First-principles data

| compound | symmetry | functional | result |
|---|---|---|---|
| Pb(OH)Cl | Pnma | r²SCAN | hole mass (along b) 1.1 m_e; hole mass (along c) 2.0 m_e; hole mass (along a) 2.5 m_e |
| LiFeO2 | Pna21 | r2SCAN+U | hole mass (along b) 3.4 m_e; hole mass (along c) 3.8 m_e; hole mass (along a) 4.2 m_e |
| VTi2ScO6 | P1, No. 1 | r2SCAN+U | hole mass (at 13° from [101]) 2.0 m_e; hole mass (at 13° from [110]) 5.8 m_e; hole mass (at 6° from [011]) 32 m_e |
| AlGeSe | R-3m, No. 166 | r2SCAN+rVV10 | hole mass (in the ab plane) 0.27 m_e |
| BiAgRbCs | P2_1/m, No. 11 | r2SCAN+rVV10 | hole mass (at 6° from the normal to the bc plane) 2.3 m_e; hole mass (along b) 3.0 m_e; hole mass (at 6° from c) 4.1 m_e |
| orthorhombic barium metatitanate | - | r²SCAN | hole mass (along a) 1.2 m_e; hole mass (along c) 2.5 m_e; hole mass (along b) 2.6 m_e |
| Au2K4SbP | Amm2, No. 38 | r2SCAN+rVV10 | hole mass (along a) 1.6 m_e; hole mass (along c) 1.6 m_e; hole mass (along b) 3.7 m_e |
| ReCsF6 | R-3, No. 148 | r²SCAN | hole mass (in the ab plane) 44 m_e; hole mass (along c) 44 m_e |
| Na2Ba2B10O19H2 | C2, No. 5 | r²SCAN | hole mass (normal to the bc plane) 8.7 m_e; hole mass (along b) 25 m_e |
| K3OCl | Pnma, No. 62 | r2SCAN+rVV10 | hole mass (along b) 1.6 m_e; hole mass (along a) 3.5 m_e; hole mass (along c) 3.8 m_e |
| YNaBr4 | P2/m, No. 10 | r2SCAN+rVV10 | hole mass (at 3° from the normal to the bc plane) 0.80 m_e; hole mass (along b) 2.6 m_e; hole mass (at 3° from c) 4.0 m_e |
| VMgTeO6 | P-31c, No. 163 | r²SCAN | hole mass (in the ab plane) 5.0 m_e; hole mass (along c) 14 m_e |